First-principles data

According to PBE, tetragonal NiIr (space group P4/mmm) (remark: doubtful: the cell and its end members may not have kept one structure) has an energy of mixing from Ir and Ni in the Fm-3m structure of 38.37 meV/atom.